Crystal, Space group, System, Theory, Result
Zn2Mn6BN, Fm-3m, -, r2SCAN, bulk modulus B_0 102 GPa
Y2Se2S, Pnma, -, r2SCAN+rVV10, enthalpy of formation -2.3 eV/atom
Ta4IrIn3Bi8O28, P1, -, HSE06, atomic volume 14 Å3/atom
gamma-MnS, -, -, HSE06, theoretical E_g (direct) 3.99 eV
CaCdSe2, R-3m, -, r2SCAN+rVV10, enthalpy of formation -1.5 eV/atom
Ga6ZnON6, P6_3, (10-10) face, r2SCAN, surface energy 1.6 J m⁻²
wolframite-type MoNiO4, -, -, r2SCAN+rVV10, bulk modulus B_0 174 GPa
SiO2, P-1, -, r2SCAN+rVV10, net magnetization 0.0 Bohr magnetons per atom
KTiO2, R-3m, -, r2SCAN, bulk modulus B_0 113 GPa
CaSnTe2, Cmcm, -, HSE06+D3, theoretical E_g (direct) 0.30 eV; theoretical E_g (with SOC) 0.17 eV; D_calc 5.71 g cm⁻³; E_hull (compound itself excluded from the hull) 68 meV/atom
AuAs2, Pbcn, "(100) face, slab: large", "BEEF-vdW, on RPBE's structures", COOH adsorption energy (BEEF-vdW) 0.07 eV; HCOO adsorption energy (BEEF-vdW) -0.01 eV; COOH adsorption energy minus HCOO adsorption energy using the BEEF-vdW functional 0.08 eV
SrBaSiO4, Pnma, -, "r2SCAN+U, at the ground state's structure", estimated E_C − E_5d(Ce³⁺) 1.34 eV